Compound	System	Method	Remark	Result
chlorinated monoclinic HfO2(-111), with 2.3 terminal Cl and 6.9 bridging Cl per nm²	bis(cyclopentadienyl)ruthenium adsorbed, 1.31 nm² cell, gas at 10 Pa	transition-state theory on HSE06-D3(BJ)//r2SCAN+rVV10	not checked against measurements; includes the strain of a crowded layer	log10 of the equilibrium fractional coverage by the intact molecule at 250 °C, ignoring reactions -7.0
methylated amorphous SiO2 (a model of SiOCH), with 2.8 Si-CH3 and 1.4 OH per nm²	bis(ethylcyclopentadienyl)ruthenium adsorbed on a full inhibitor layer of butanoic acid (bound by nPrCOOH + OH* → C4H7O2* + H2O; 0.7 per nm²), 1.45 nm² cell, gas at 10 Pa	transition-state theory on r2SCAN+rVV10	not checked against measurements; one patch of a glass that a learned potential made; the slab may have a lower form; with estimated vibrations	log10 of the equilibrium fractional coverage by the intact molecule at 250 °C, ignoring reactions -8.5
Ru(0001) (clean surface)	WCl5 adsorbed, 1.01 nm² supercell, gas pressure 10 Pa	transition-state theory on r2SCAN+rVV10	-	log10 of the equilibrium fractional coverage by the intact molecule at 250 °C, ignoring reactions 0.0
clean C54-TiSi2(001) surface	HfCl4 adsorbed on a full inhibitor layer of butanal (bound by butanal → C4H7O* + H*; 3.8 per nm²), less one molecule per cell,, 1.57 nm² supercell, gas pressure 10 Pa	transition-state theory on optB88-vdW//r2SCAN+rVV10	not checked against measurements; the inhibitors move aside, over an unknown barrier; the slab has a lower form; with estimated vibrations	log10 of the equilibrium fractional coverage by the intact molecule at 250 °C, ignoring reactions 0.0
a-Al2O3 (7.2 OH/nm²)	dicarbonyl(methylcyclopentadienyl)(nitrosyl)molybdenum adsorbed on a full inhibitor layer of acetic acid (bound by AcOH + OH* → C2H3O2* + H2O; 5.4 per nm²), less one molecule per cell,, 1.11 nm² supercell, gas pressure 10 Pa	transition-state theory on ωB97M-V//r2SCAN+rVV10	not checked against measurements; one patch of a glass that a learned potential made; the reference layer relaxed to a lower form; the slab has a lower form; with estimated vibrations	log10 of the equilibrium fractional coverage by the intact molecule at 250 °C, ignoring reactions -4.6
W(110) (clean surface)	MoO2Cl2 adsorbed on a full inhibitor layer of bis(dimethylamino)dimethylsilane (bound by SiMe2(NMe2)2 → SiC4H12N* + C2H6N*; 1.3 per nm²), less one molecule per cell,, 1.48 nm² supercell, gas pressure 10 Pa	transition-state theory on optB88-vdW//r2SCAN+rVV10	not checked against measurements; with estimated vibrations	log10 of the equilibrium fractional coverage by the intact molecule at 400 °C, ignoring reactions 0.0
NH2/NH-terminated amorphous Si3N4 (4.3 NH2/nm², 4.3 NH/nm²)	trichloro(cyclopentadienyl)hafnium adsorbed, 1.16 nm² supercell, gas pressure 10 Pa	transition-state theory on optB88-vdW//r2SCAN+rVV10	not checked against measurements; one patch of a glass that a learned potential made; the slab has a lower form	log10 of the equilibrium fractional coverage by the intact molecule at 250 °C, ignoring reactions -2.6
amorphous TiO2 at a coverage of 4.1 OH/nm² after conversion of one O-H* site to O-Ru(EtCp)* by Ru(EtCp)₂ with release of EtCpH	H2 adsorbed, 1.46 nm² supercell, gas pressure 10 Pa	transition-state theory on optB88-vdW//r2SCAN+rVV10	not checked against measurements; includes a rearrangement of the surface; one patch of a glass that a learned potential made; the adsorbed molecule has a nearly broken bond	log10 of the equilibrium fractional coverage by the intact molecule at 250 °C, ignoring reactions -8.7
clean (100) surface of TiN	MoCl5 adsorbed on a full inhibitor layer of butanethiol (bound by BuSH → C4H9S* + ½ H2; 5.6 per nm²), 1.78 nm² supercell, gas pressure 10 Pa	transition-state theory on rev-vdW-DF2//r2SCAN+rVV10	not checked against measurements; the adsorbed precursor is ionized, so this holds only at about one per cell; the reference layer relaxed to a lower form; with estimated vibrations	log10 of the equilibrium fractional coverage by the intact molecule at 400 °C, ignoring reactions -8.1
Cu(111) (clean surface)	tetrakis(dimethylamido)hafnium adsorbed on a full inhibitor layer of 1-octanethiol (bound by OctSH → C8H17S* + ½ H2; 6.1 per nm²), 1.48 nm² supercell, gas pressure 10 Pa	transition-state theory on rev-vdW-DF2//r2SCAN+rVV10	not checked against measurements; with estimated vibrations	log10 of the equilibrium fractional coverage by the intact molecule at 250 °C, ignoring reactions -11.7
Mo(110) (clean surface)	MoCl5 adsorbed on a full inhibitor layer of 1-octanethiol (bound by OctSH → C8H17S* + ½ H2; 5.9 per nm²), less one molecule per cell,, 1.54 nm² supercell, gas pressure 10 Pa	transition-state theory on rev-vdW-DF2//r2SCAN+rVV10	not checked against measurements; each molecule is taken to wait as the bound ion; it binds more strongly between the inhibitors; the adsorbed precursor is ionized, so this holds only at about one per cell; the reference layer relaxed to a lower form; with estimated vibrations	log10 of the equilibrium fractional coverage by the intact molecule at 400 °C, ignoring reactions -4.7
wurtzite CoO(0001) with 5.7 bridging OH per nm² (a model of native cobalt oxide)	tetraisopropoxohafnium adsorbed, 1.40 nm² supercell, gas pressure 10 Pa	transition-state theory on HSE06-D3(BJ)//r2SCAN+rVV10	not checked against measurements; includes a rearrangement of the surface	log10 of the equilibrium fractional coverage by the intact molecule at 250 °C, ignoring reactions 0.0
amorphous MoO3 with 4.1 OH per nm² (a model of molybdenum's native oxide)	bis(2,4-dimethylpentadienyl)ruthenium adsorbed, 1.46 nm² cell, gas at 10 Pa	transition-state theory on HSE06-D3(BJ)//r2SCAN+rVV10	not checked against measurements; a structure isn't fully relaxed; includes a surface proton's move; its electronic state is in doubt; one patch of a glass that a learned potential made; with estimated vibrations	log10 of the equilibrium fractional coverage by the intact molecule at 250 °C, ignoring reactions -5.4